With r²SCAN, we obtain for ZrSnSi [C2/c] a volume of 19.8 Å³/atom.